Calculated properties

wurtzite-structure BeO with 8.33% of its cation sites occupied by Zn, stress-free, one quasi-random Be44Zn4O48 cell, single domain | r²SCAN (remark: not checked against measurements) | elastic constant C11: 418 GPa | elastic constant C12: 129 GPa | elastic constant C13: 99 GPa | elastic constant C33: 448 GPa | elastic constant C44: 130 GPa
wurtzite GaN alloyed with Zn and Si at 16.7% and 16.7% of the cation sites, respectively, (0001) film at 0% biaxial strain, one quasi-random Ga32Zn8Si8N48 cell, single domain | DFT-LDA (remark: the same calculation in r2SCAN+rVV10 missed its lab check) | piezoelectric constant d33,f of a clamped film (along its normal): 1.96 pm/V
B1 Lu1 Ni4 (P6/mmm), (10-11) top surface, current along [-12-10], single crystal with fully diffuse surfaces | r2SCAN + a Boltzmann size-effect model (remark: not checked against measurements; its bulk resistivity comes from a calculation that missed its lab check) | square-wire resistivity at 295 K (5 nm wide): 61.2 μΩ cm | square-wire resistivity at 295 K (10 nm wide): 44.3 μΩ cm | square-wire resistivity at 295 K (20 nm wide): 35.4 μΩ cm
amorphous indium gallium zinc oxide (In:Ga:Zn = 1:1:2 in atomic ratio) with interstitial oxygen, at a site where it rests at charge 0 as a peroxide ion, with O bonded to Ga at 1.89 Å, Ga at 1.97 Å, and O bonded to Zn at 2.10 Å, In at 2.14 Å | DD-PBE0 (remark: a learned potential made the glass; not checked against measurements, and a related check on crystals missed; one site in one model; includes a lasting rearrangement of the glass) | transition level below conduction band (0/-2): 1.51 eV | transition level above valence band (0/-2): 2.06 eV
amorphous Al2O3 surface bearing 7.2 OH groups per nm², reaction OH* + AcOH → OAc* + H2O (AcOH = acetic acid), 1.11 nm² cell, gas at 10 Pa | transition-state theory on r2SCAN+rVV10 (remark: this method missed its lab check on sticking probabilities; includes a surface proton's move; one patch of a glass that a learned potential made; the slab has a lower form; with estimated vibrations) | Arrhenius activation energy of the reaction from the adsorbed state (250 °C): 0.64 eV | log10 of the prefactor of the reaction from the adsorbed state in s⁻¹ (250 °C): 13.4 | log10 of the rate constant of the reaction from the adsorbed state in s⁻¹ (250 °C): 7.3
ZrO2:Gd (Pca2₁, 6.25% cation-site substitution, 1.56% of O sites vacant for charge balance), (001) film at +2% biaxial strain, one quasi-random Zr30Gd2O63 cell, uniform polarization reversal through the tetragonal structure | r²SCAN (remark: not checked against measurements; the tetragonal structure is no minimum here, so the path may pass by others) | energy of the reversed state relative to the start, with the dopants left in place: 11.7 meV per formula unit | spontaneous polarization (half the charge switched along c): 38.4 μC/cm²
1/2[1 -1 1](3 1 0) antiphase boundary in CsCl-type RhAl | r2SCAN + Landauer transport (remark: this method missed its lab check on pure metals' clean boundaries) | specific resistance: 1.50 fΩ m² | mean electron reflection probability: 40.4 % | Landauer conductance per area: 0.2694 ×10¹⁵ S/m²
dehydrated amorphous SiO2 with strained, exposed Si sites and 1.4 free OH/nm², Cl atom (in Cl3Si; bonded to Si; one of 3 alike) of reacted SiHCl3 (split into Cl3Si (on O) and H (on Si)), coverage 0.69 per nm² | PBEsol ΔSCF on r2SCAN+rVV10 geometries (remark: not checked against measurements; one small patch, and a learned potential made the glass; the surface is metastable, as it has a lower form; other products may be lower) | core-level Cl 2p3/2 binding-energy shift (relative to Cl bonded to Si in gaseous SiHCl3): -0.58 eV
m-ZrO2 (-111) slab in vacuum (P21/c, 6 cation layers), bare, doped with 2 La for Zr and 1 O vacancy per 44 Å² cell, dopants in the middle layers | r2SCAN+rVV10 (remark: not checked against measurements; the k-mesh can miss a band edge) | ionisation energy (face with the higher vacuum level): 6.87 eV | ionisation energy (face with the lower vacuum level): 6.54 eV | electron affinity (face with the higher vacuum level): 3.56 eV | electron affinity (face with the lower vacuum level): 3.23 eV | calculated band gap (counting any surface states): 3.3 eV
Ni1 Si1 (Pnma), freestanding 0.77 nm thick membrane with (100) surface orientation, made, 12 atomic layers, both faces Si-terminated and cut 0.87 Å above the next Ni layer, with 5.4 H atoms/nm² adsorbed in an ordered layer on the top face, 300 K, current along [001] | RPBE on rescaled r2SCAN geometries (remark: not checked against measurements) | ballistic conductance per width: 4.50 G₀/nm | ballistic conductance per cross-sectional area: 0.447 ×10¹⁵ S/m² | ratio to the bulk's ballistic conductance per area: 0.913 | ratio to the bulk's conductivity (at the same constant relaxation time): 0.339 | ratio to the clean film's ballistic conductance (along the same crystal direction): 1.17
RuAl (Pm-3m), free-standing 1.04 nm thick (100) film, 7 atomic layers, both faces Al-terminated, with 5.6 N atoms/nm² adsorbed in an ordered layer on the top face, 300 K, current along [010] | RPBE on rescaled r2SCAN geometries (remark: not checked against measurements) | ballistic conductance per width (Fermi level shifted by -0.2 eV): 10.3 G₀/nm | ballistic conductance per width (Fermi level shifted by -0.1 eV): 8.90 G₀/nm | ballistic conductance per width (Fermi level shifted by +0.1 eV): 7.08 G₀/nm | ballistic conductance per width (Fermi level shifted by +0.2 eV): 6.52 G₀/nm
gaseous SnF3I, name: trifluoroiodotin | binary-encounter-Bethe (BEB) theory on Hartree-Fock orbitals with an ωB97M-V threshold (remark: not checked against measurements) | electron-impact ionization rate coefficient (Maxwellian electrons, kT = 2 eV): 1.8e-16 m³/s | electron-impact ionization rate coefficient (Maxwellian electrons, kT = 3 eV): 1.6e-15 m³/s | electron-impact ionization rate coefficient (Maxwellian electrons, kT = 5 eV): 1.1e-14 m³/s | electron-impact ionization rate coefficient (Maxwellian electrons, kT = 10 eV): 6.2e-14 m³/s
intermediate of the gas-phase silylation Ir(acac)(CO)2 + SiH4 → Ir(SiH3)(CO)2 + Hacac, singlet, whose only reacting bonds are the old Ir-O and the new Ir-Si; Hacac: acetylacetone (enol), acac: acetylacetonate | ωB97M-V//ωB97X-D3(BJ) (remark: not checked against measurements) | enthalpy at 298 K relative to the separated reactants: -36.0 kJ/mol
intermediate in the aqueous oxidation of the Si-Si bond of Si(OSiH3)(SiH3)(OH)-SiH3 (a cluster model of silicon with oxygen) by peracetic acid, 3 further explicit waters, etchant at 1 mol/L, multistep oxidation; at this point: adduct | B3LYP-D4/C-PCM | Si-Si distance (bond to the leaving group): 2.358 Å
reaction Ni(CH2CHCH2)(Cp)* → Ni(CH2CHCH)(Cp)* + H* on Ni(111) | harmonic transition-state theory on RPBE//rev-vdW-DF2 (remark: the barrier may be too low, as DFT didn't follow the whole path) | log10 of the backward rate constant in s⁻¹ (300 °C, per site at unit coverages): -0.6 | log10 of the reaction probability per collision from the gas (300 °C): -11.8
amorphous InGaZnO4 with a low mass density of 5.24 g cm⁻³, Ga atom (bonded to 4 O at 1.81 to 1.86 Å), defect-free, quenched sample 7 | LAK on r2SCAN geometries (remark: such values missed their lab check; a learned potential made the glass) | quadrupole coupling C_Q of ⁷¹Ga: 11.4 MHz
Sc substituting for one Si atom in the outermost atomic layer of Si-terminated CoSi2(111) | r2SCAN+rVV10 on rescaled rev-vdW-DF2 geometries (remark: the same calculation in rev-vdW-DF2 missed its lab check on pure metals; the thin clean slab is slightly more stable with its upper planes slid) | substitution energy (Sc taken from solid Sc, Si returned to solid Si): -0.46 eV | segregation energy (from the like site 6.1 Å deep, negative if this site is favored): -1.10 eV
gaseous SO2H2, name: dihydridodioxosulfur | ωB97X-D3(BJ) | Hirshfeld charge on the S atom: 0.48 e | Hirshfeld charge on each O atom: -0.32 e | Hirshfeld charge on each H atom: 0.08 e
In-Ga-Zn oxide (amorphous, 10:1:1 metal atomic ratio), O atom (neighbours In at 2.06 Å (which has 5 O), In at 2.10 Å (6 O), In at 2.11 Å (5 O)), defect-free, quenched sample 1, 1 eV broadening, energy scale calibrated to ZnO's measured peak | r2SCAN with half a core hole (remark: not checked against measurements; a learned potential made the glass) | peak cross-section of the O K-edge absorption (1st of 3 peaks): 0.96 Mb | peak cross-section of the O K-edge absorption (2nd of 3 peaks): 0.80 Mb | peak cross-section of the O K-edge absorption (3rd of 3 peaks): 0.99 Mb
the gas-phase reaction [GaH2Me]2 → 2 GaH2Me | a collision-limit estimate on r2SCAN-D4//PBE0-D3(BJ) (remark: not checked against measurements) | log10 of an upper bound on the high-pressure rate constant in s⁻¹ (200 °C): 5.1 | log10 of an upper bound on the high-pressure rate constant in s⁻¹ (300 °C): 7.3 | log10 of an upper bound on the high-pressure rate constant in s⁻¹ (400 °C): 8.8
B2 NiAl (Pm-3m), In-on-Al substitution | r²SCAN (remark: not checked against measurements) | relaxation volume: 7.2 Å³ | slope of the formation energy with tensile biaxial strain in the (001) plane: -57 meV/% | slope of the formation energy with tensile strain under uniaxial stress along [100]: -18 meV/%
H2* dissociation to 2 H* on Mo(110) pre-covered with 10.7 H atoms/nm², 1.12 nm² cell | RPBE//rev-vdW-DF2 | reverse activation barrier from the separately adsorbed products: 1.05 eV | energy of the transition state relative to the gas-phase reactant: 0.04 eV | energy of the transition state less that on the clean surface, both relative to the gas: 0.18 eV
gas-phase reaction Hf(NMe2)3(OAc) → Hf(NMe2)3 + OAc | ωB97M(2)//PBE0-D3(BJ) (remark: not checked against measurements; the functionals disagree widely) | bond dissociation enthalpy at 298 K: 573.5 kJ/mol
a 2-atom Pd cluster on bare θ-TaN(0001), ending in Ta, lowest form found, unreacted with the surface | RPBE (remark: the same calculation in r2SCAN+rVV10 missed its lab check; this method wrongly makes the bulk metal magnetic) | energy per atom relative to the bulk metal: -1.20 eV